{"compound": "calcium palladium gold silicide (Ca2Pd3AuSi4)", "space_group": "No. 115", "system": "Pd_Ca⁰ defect, vs. pure elements, 30 atoms/cell", "method": "r²SCAN", "remark": "doubtful: it includes the strain energy of another functional's geometry", "formation energy [eV]": 2.41}
{"compound": "tungsten ruthenium oxide (WRuO4)", "space_group": "No. 65", "system": "V_O⁰ defect (next to 2 Ru and 1 W), vs. pure elements, 24 atoms/cell", "method": "revTPSS", "remark": "doubtful: it includes the strain energy of another functional's geometry", "formation energy [eV]": 4.11}
{"compound": "hafnium titanium chromium carbide (Hf4TiCrC4)", "space_group": "No. 12", "system": "N_i⁰ defect, vs. pure elements, 30 atoms/cell", "method": "AM05", "remark": "doubtful: it includes the strain energy of another functional's geometry", "formation energy [eV]": -3.80}
{"compound": "NbMo7 intermetallic", "space_group": "No. 166", "system": "Nb_Mo⁰ defect (site 1 of 3), 32-atom supercell, Nb-rich conditions", "method": "r²SCAN", "formation energy [eV]": -0.38}
{"compound": "2H-VSe2", "space_group": "P63/mmc", "system": "neutral O interstitial, 24-atom cell, V-rich", "method": "r²SCAN", "remark": "doubtful: it includes the strain energy of another functional's geometry", "formation energy [eV]": 2.82}
{"compound": "In3GaAl4N8", "space_group": "Cm", "system": "neutral Al vacancy (site 3 of 4), 32-atom cell, from the pure elements", "method": "HSE06", "remark": "doubtful: it includes the strain energy of another functional's geometry", "formation energy [eV]": 9.38}
{"compound": "CsAgBr2Cl", "space_group": "No. 139", "system": "V_Ag⁰ defect (next to 4 Br and 2 Cl), vs. pure elements, 30 atoms/cell", "method": "PBEsol", "remark": "doubtful", "formation energy [eV]": 1.40}
{"compound": "Ge9Si2C", "space_group": "No. 156", "system": "V_Ge⁰ defect (site 2 of 9), vs. pure elements, 48 atoms/cell", "method": "r²SCAN+rVV10", "remark": "doubtful: it includes the strain energy of another functional's geometry", "formation energy [eV]": 3.14}
{"compound": "cadmium tin selenide (CdSnSe2)", "space_group": "No. 2", "system": "V_Sn⁰ defect (site 1 of 2), vs. pure elements, 24 atoms/cell", "method": "r²SCAN+rVV10", "remark": "doubtful: it includes the strain energy of another functional's geometry", "formation energy [eV]": 0.77}
{"compound": "Mg2ScZn intermetallic", "space_group": "No. 216", "system": "V_Mg⁰ defect (next to 4 Mg and 4 Zn), vs. pure elements, 32 atoms/cell", "method": "r²SCAN+D3(BJ)", "remark": "doubtful", "formation energy [eV]": 1.01}
{"compound": "TiTaNb2N4", "space_group": "P4mm", "system": "neutral Nb-on-Ti antisite, 32-atom cell, from the pure elements", "method": "LDA", "remark": "doubtful: it includes the strain energy of another functional's geometry", "formation energy [eV]": 1.30}
{"compound": "Y5InGa2", "space_group": "I4/mcm", "system": "neutral O interstitial, 32-atom cell, from the pure elements", "method": "HSE06", "remark": "doubtful: it includes the strain energy of another functional's geometry", "formation energy [eV]": -6.33}